First-principles data

1. hydroxylated (1̄11)-oriented monoclinic HfO₂ surface with 2.3 × 10¹⁴ terminal and 2.3 × 10¹⁴ bridging OH per cm², band of the Si-C stretch of CH3 bonded to Si (mixed with the rock of CH3 bonded to Si; 2 modes per cell) at the reacting site after the step O-H* + SiMe2(NMe2)2 → O-SiMe2(NMe2)* + HNMe2, 1.3 nm² cell: r2SCAN+rVV10 (remark: not checked against measurements; the product may have lower forms) infrared intensity I_⊥ (per cell, field perpendicular to the surface plane) 8.7 km/mol
2. amorphous SiO2 with 4.1 OH per nm², band of the rock of CH3 bonded to Si (the 2nd highest in wavenumber of 3 such; one mode per cell) at the reacting site after the step O-H* + SiMe3(NMe2) → O-SiMe2(NMe2)* + CH4, 1.5 nm² cell: rev-vdW-DF2 (remark: not checked against measurements; one small patch, and a learned potential made the glass; the product may have lower forms) infrared intensity I_⊥ (per cell, field perpendicular to the surface plane) 2.3 km/mol
3. H-saturated Si(100)-2×1 (two H per dimer, one on each Si), band of the antisymmetric deformation of CH3 bonded to N (mixed with the antisymmetric deformation of CH3 bonded to C; 6 modes per cell) at the reacting site after the step Si-H* + Hf(NEtMe)4 → Si-Hf(NEtMe)3* + HNEtMe, 1.2 nm² cell: GGA-PBEsol (remark: not checked against measurements; the product may have lower forms; rough, from few k-points) I_IR per cell (in-plane, x + y) 43 km/mol
4. hydroxylated α-Al2O3(0001), with 15.3 bridging OH per nm², band of the O-H stretch of OH bonded to two Al (the lower in wavenumber of 2 such; 4 modes per cell) at the reacting site before the step O-H* + MoOCl4 → O-MoOCl3* + HCl, 1.4 nm² cell: GGA-PBEsol (remark: not checked against measurements) infrared intensity I_⊥ (per cell, field perpendicular to the surface plane) 29 km/mol